First-principles data

intermetallic ScCoSn in Pnma, No. 62 / r2SCAN, with independent particles / extinction coefficient κ of the film at a wavelength of 365 nm: 2.23 / n_film(365 nm): 2.77
VPd6Al in P4/mmm / r²SCAN / maximum local magnetic moment: 1.59 μ_B / magnetization: 0.00 T / magnitude of the spin polarisation P at the Fermi energy: 0.00 % / FM stabilisation energy against the most favourable competing order: -30 meV per magnetic atom
intermetallic Mn3Ga2Al in Cmmm, No. 65 / r²SCAN / atomic volume: 14.0 Å^3/atom
ScInS3 in Cmc21 / r²SCAN / volumetric mass density: 3.53 g cm⁻³ / ΔE vs. competing phases: 45 meV/atom / energy of cohesion: 4.48 eV per atom